Calculated properties

| formula | space group | system | theory | remark | result |
|---|---|---|---|---|---|
| P2S7 | P21/c | selenium replacing sulfur, site 4e at 0.03 0.65 0.82, in the growth that favours it most | r2SCAN+rVV10 with HSE06 band edges | further charges may be stable | formation energy with Fermi level at valence band top (charge 0) 0.16 eV |
| La2MgTiO6 | P21/c | Li on Mg's site, in the growth that favours it most | r2SCAN with HSE06 band edges | further charges may be stable | formation energy with Fermi level at valence band top (charge -1) 2.09 eV |
| barium magnesium gallium phosphide (Ba2MgGa2P4) | C2/m | zinc replacing gallium, in the growth that favours it most | r2SCAN with HSE06 band edges | - | formation energy with Fermi level at valence band top (charge +1) -0.54 eV; formation energy with Fermi level at valence band top (charge -1) 0.55 eV |
| HgCu2SiSe4 | Pmn21 | selenium monovacancy, site 4b at 0.23 0.16 0.36, in the growth that favours it most | r2SCAN with HSE06 band edges | - | formation energy with Fermi level at valence band top (charge +2) 1.07 eV; formation energy with Fermi level at valence band top (charge +1) 1.82 eV; formation energy with Fermi level at valence band top (charge 0) 1.14 eV; formation energy with Fermi level at valence band top (charge -1) 2.26 eV; formation energy with Fermi level at valence band top (charge -2) 3.72 eV |
| RbVO8P2 | P21/c | oxygen monovacancy, site 4e at 0.04 0.02 0.9, in the growth that favours it most | r2SCAN with HSE06 band edges | further charges may be stable | formation energy with Fermi level at valence band top (charge +2) -2.63 eV; formation energy with Fermi level at valence band top (charge +1) -1.62 eV; formation energy with Fermi level at valence band top (charge 0) 0.86 eV |
| LaSiP3 | P21/c | hydrogen interstitial, in the growth that favours it most | r2SCAN with HSE06 band edges | - | formation energy with Fermi level at valence band top (charge +1) 0.48 eV; formation energy with Fermi level at valence band top (charge -1) 2.44 eV |
| BaSi7N10 | Pc | praseodymium replacing barium, in the growth that favours it most | r2SCAN with HSE06 band edges | - | formation energy with Fermi level at valence band top (charge +1) -1.70 eV; formation energy with Fermi level at valence band top (charge 0) 2.22 eV; formation energy with Fermi level at valence band top (charge -1) 6.76 eV; formation energy with Fermi level at valence band top (charge -2) 11.41 eV; formation energy with Fermi level at valence band top (charge -3) 16.22 eV |
| ZnGa3ON3 | P1 | Al on Zn's site, site 1a at 0.49 0.5 0.5, in equilibrium with the phases into which the crystal would decompose | r2SCAN with HSE06 band edges | further charges may be stable | formation energy with Fermi level at valence band top (charge +1) -1.21 eV; formation energy with Fermi level at valence band top (charge 0) 1.37 eV |
| BaSi7P10 | P1 | potassium replacing barium, in the growth that favours it most | r2SCAN with HSE06 band edges | further charges may be stable | formation energy with Fermi level at valence band top (charge 0) 0.85 eV; formation energy with Fermi level at valence band top (charge -1) 1.22 eV |
| MgGeAs2 | I-42d | O on As's site, in the growth that favours it most | r2SCAN with HSE06 band edges | - | formation energy with Fermi level at valence band top (charge +1) 2.73 eV; formation energy with Fermi level at valence band top (charge 0) 2.75 eV; formation energy with Fermi level at valence band top (charge -1) 3.46 eV |
| LiBO2 | I-42d | Be on B's site, in the growth that favours it most | r2SCAN with HSE06 band edges | - | formation energy with Fermi level at valence band top (charge +1) 1.19 eV; formation energy with Fermi level at valence band top (charge 0) 1.59 eV; formation energy with Fermi level at valence band top (charge -1) 3.56 eV |
| magnesium beryllium telluride (MgBe2Te3) | Cc | magnesium self-interstitial, in the growth that favours it most | r2SCAN+rVV10 with HSE06 band edges | - | formation energy with Fermi level at valence band top (charge +2) -0.06 eV; formation energy with Fermi level at valence band top (charge +1) 1.94 eV |
| CuYOSe | P4/nmm | neodymium replacing yttrium, in the growth that favours it most | r2SCAN with HSE06 band edges | - | formation energy with Fermi level at valence band top (charge 0) -0.01 eV |
| calcium zinc oxide (Ca2ZnO3) | Cmc21 | lithium replacing zinc, in the growth that favours it most | r2SCAN with HSE06 band edges | - | formation energy with Fermi level at valence band top (charge +1) 0.47 eV; formation energy with Fermi level at valence band top (charge 0) 1.19 eV; formation energy with Fermi level at valence band top (charge -1) 2.43 eV |
| strontium copper arsenide (SrCuAs) | P63/mmc | hydrogen interstitial, in the growth that favours it most | r2SCAN with HSE06 band edges | - | formation energy with Fermi level at valence band top (charge 0) 0.81 eV; formation energy with Fermi level at valence band top (charge -1) 0.82 eV |
| Cd2GeSiAs4 | I-4 | lithium replacing cadmium, site 2c at 0 0.5 0.25, in the growth that favours it most | r2SCAN+rVV10 with HSE06 band edges | - | formation energy with Fermi level at valence band top (charge 0) 0.84 eV; formation energy with Fermi level at valence band top (charge -1) 0.85 eV |